r2SCAN+rVV10 gives zinc-doped ZrO<sub>2</sub> in the polar Pca2_1 phase, Zn on 3.12% of cation sites with compensating V_O on 1.56% of O sites ((001) film, in-plane biaxial strain +2%, a single quasi-random Zr<sub>31</sub>ZnO<sub>63</sub> configuration) an effective coordination number of Zn of 5.0, a mean Zn bond length of 2.084 Å, an effective coordination number of Zr of 6.5, a mean Zr bond length of 2.151 Å, an effective coordination number of O of 3.3 and a mean O bond length of 2.150 Å. r2SCAN+rVV10 predicts that zincblende Zn<sub>0.67</sub>Mg<sub>0.33</sub>O with 4.17% Zr and 4.17% charge-compensating vacancies on the cation sublattice (zero stress, one Zn<sub>28</sub>Mg<sub>16</sub>Zr<sub>2</sub>O<sub>48</sub> special quasirandom structure (SQS)) has an effective coordination number of Zn of 3.9, a mean Zn bond length of 1.968 Å, an effective coordination number of Mg of 4.0, a mean Mg bond length of 1.956 Å, an effective coordination number of Zr of 4.3 and a mean Zr bond length of 2.029 Å. r2SCAN+rVV10 gives wurtzite ZnO:Ga with 12.5% cation-site substitution and 6.25% of cation sites vacant for charge compensation (zero stress, one Zn<sub>39</sub>Ga<sub>6</sub>O<sub>48</sub> special quasirandom structure (SQS)) an effective coordination number of Zn of 3.9, a mean Zn bond length of 1.963 Å, an effective coordination number of Ga of 4.0, a mean Ga bond length of 1.866 Å, an effective coordination number of O of 3.7 and a mean O bond length of 1.946 Å. r2SCAN+rVV10 gives zincblende Zn<sub>0.67</sub>Mg<sub>0.33</sub>O with 4.17% Sc and 2.08% charge-compensating vacancies on the cation sublattice (zero stress, one Zn<sub>29</sub>Mg<sub>16</sub>Sc<sub>2</sub>O<sub>48</sub> special quasirandom structure (SQS)) an effective coordination number of Zn of 4.0, a mean Zn bond length of 1.970 Å, an effective coordination number of Mg of 4.0, a mean Mg bond length of 1.958 Å, an effective coordination number of Sc of 3.9 and a mean Sc bond length of 1.982 Å. r2SCAN+rVV10 predicts that tetragonal P42/nmc Hf<sub>0.5</sub>Zr<sub>0.5</sub>O<sub>2</sub> with Zn substituting 3.12% of the cation sites and charge-compensating vacancies on 1.56% of the O sites (epitaxially strained to the (001) plane of the polar phase at +2% biaxial strain, in its own lowest-energy orientation, single Zr<sub>16</sub>Hf<sub>15</sub>ZnO<sub>63</sub> SQS) (remark: the tetragonal cell is distorted, and is tetragonal only on average) has an effective coordination number of Zn of 3.6 and a mean Zn bond length of 1.962 Å. r2SCAN+rVV10 predicts that zb-Zn<sub>0.67</sub>Mg<sub>0.33</sub>O with 8.33% of the cations replaced by Li and 4.17% of the O sites left vacant for charge compensation (zero stress, one Zn<sub>28</sub>Mg<sub>16</sub>Li<sub>4</sub>O<sub>46</sub> special quasirandom structure (SQS)) has an effective coordination number of Zn of 3.8, a mean Zn bond length of 1.956 Å, an effective coordination number of Mg of 4.0, a mean Mg bond length of 1.960 Å, an effective coordination number of Li of 3.2 and a mean Li bond length of 1.903 Å.